Simulation summary

Compound, Space group, Case, Functional, Remark, Result, expt.
CdSn2ZnO4, P4mm, -, SevenNet-0+D3(BJ) (machine-learned potential), -, lowest zone-center optical phonon frequency (negative if imaginary) -161.1 cm-1, -
Pb₂TiVS₆, "Pmm2, #25", -, PET-OMat-S (machine-learned potential), doubtful: it relaxed to a cell whose proportions differ from the given one's by over 8%, volume 25 Å^3/atom, -
NaLi₂H₃, "P3̄m1, #164", -, DFT-PBEsol, -, lattice parameter a 3.026 Å; lattice parameter c 7.427 Å; density 1.125 g cm⁻³; mean NN distance 2.110 Å; smallest first-neighbour distance of lithium 2.075 Å; longest Li–neighbour distance in the first coordination sphere 2.081 Å, -
MgZn3SnO6, R3m, -0.5% uniaxial strain along [1-100], DFT-PBE, -, mean lateral strain ε_lat 0.198 %, -
Al₃As₂Sb, "I4̄m2, #119", -0.75% [001] uniaxial strain, DFT-PBE, -, volume 26 Å^3/atom, -
K₂TaNbO₆, "Fm3̄m, #225", -, r2SCAN+D3(BJ)-ATM, -, volume 13 Å^3/atom, -
VNbO₄, "Cmmm, #65", +1% isotropic strain within the (100) plane, DFT-PBE, -, net magnetic moment μ 0.3 μ_B/atom, -
Ni₂SSe, "R3̄m, #166", -, DFT-PBE, -, N(E) within ~0.4 eV of E_F 0.752 states/eV per atom, -
InGa₃As₃Bi, "Amm2, #38", -, DFT-PBEsol, -, lattice parameter a 4.187 Å; cell length b 8.404 Å; lattice parameter c 11.89 Å; density 6.015 g cm⁻³; mean NN distance 2.503 Å; smallest first-neighbour distance of gallium 2.452 Å, -
Cu₃CSe, "Pmmm, #47", -, r2SCAN+rVV10, doubtful: it includes the strain energy of another functional's geometry, E_f 0.5 eV per atom, -
Ba₃ZnP₂O, "P4/mmm, #123", -, PBEsol+U, -, theoretical minimum direct band gap 0.450 eV, -
anatase titanium dioxide, "I4₁/amd, #141", +1% [110] uniaxial strain, GW (G0W0 from PBEsol), -, theoretical E_gap 3.7 eV, "unstrained TiO2 (anatase, I41/amd): band gap = 3.2 eV"
HfZrSe2Te2, P2/m, -2.4% uniaxial strain along [001], r2SCAN+D3(BJ), -, longest Te–neighbour distance in the first coordination sphere 2.876 Å; mean lateral strain ε_lat 0.461 %, -
TiSnP₂I₂, "Pm, #6", lattice parameters set to HfSnP₂I₂ values, PBE+D3(BJ), -, theoretical E_gap 0.0 eV, -
Ga3AlN4, P3m1, -0.5% biaxial strain in the (0001) plane, GFN1-xTB (tight binding), -, volume 13 Å^3/atom, -
tin dioxide, "C2/c, #15", -, HSE06@PBE, -, theoretical E_gap 2.7 eV, "SnO2 (phase not stated): band gap = 3.5 eV (approximate value, undoped n-type)"